DFT results

According to r²SCAN, K2CuF4 (space group Cmce) has a vibrational Helmholtz free energy at 50 K of 38 meV per atom, a vibrational Helmholtz free energy at 100 K of 35 meV per atom, a vibrational Helmholtz free energy at 200 K of 18 meV per atom, a vibrational Helmholtz free energy at 298 K of -9 meV per atom, a vibrational Helmholtz free energy at 600 K of -133 meV per atom and a vibrational Helmholtz free energy at 1000 K of -356 meV per atom.